Calculated properties

formula; system; method; remark; result
otherwise H-terminated Si(001)-2×1; band of the scissor of NH2 bonded to Ge (one mode per cell) at the reacting site after the step NH3(g) → NH2* + H* (at the two atoms of one dimer (bare Ge and bare Ge)), simulation cell of 2.4 nm²; PBEsol; "not checked against measurements; the product may have lower forms; rough, from few k-points"; total in-plane IR intensity per cell (both components added) 8.5 km/mol
β-Si3N4(0001) with 6.0 NH2 and 6.0 NH per nm²; "band of the antisymmetric N-H stretch of NH2 bonded to Si (one mode per cell) at the reacting site before the step N-MoF5* + NH3 → N-MoF4(NH2)* + HF (earlier: MoF6 binds at N-H and loses F as HF; one surface proton had also moved), 1.5 nm² cell"; PBEsol; not checked against measurements; IR intensity per cell with the field normal to the surface 3.4 km/mol
AlN(101̄0) slab with a single H adsorbed on every top-layer N and a single OH on every top-layer Al; band of the torsion of OH bonded to Al (6 modes per cell), simulation cell of 0.9 nm²; r2SCAN+rVV10; "not checked against measurements; less sure, as it couples to atoms that were held"; IR intensity per cell with the field normal to the surface 15 km/mol
α-cristobalite SiO₂(101) slab bearing 4.9 single silanols (≡Si-OH) per square nanometer of surface; band of the antisymmetric Zr-Cl stretch of Cl bonded to Zr (one mode per cell) at the reacting site after the step Hf-O-H* + ZrCl4 → Hf-O-ZrCl3* + HCl (earlier: HfCl4 binds at O-H and loses Cl as HCl, then H2O replaces the grafted group's Cl with OH, releasing HCl (three times)), simulation cell of 1.6 nm²; PBEsol; "not checked against measurements; the product may have lower forms; rough, from few k-points"; total in-plane IR intensity per cell (both components added) 14 km/mol
hydroxylated monoclinic HfO₂(1̄11) slab carrying 2.3 bridging and 2.3 terminal OH groups per square nanometer; band of the antisymmetric C-H stretch of CH3 bonded to C (2 modes per cell) at the reacting site after the step O-H* + ZnEt2 → O-ZnEt* + C2H6, simulation cell of 1.3 nm²; rev-vdW-DF2; "not checked against measurements; the product may have lower forms"; IR intensity per cell with the field normal to the surface 38 km/mol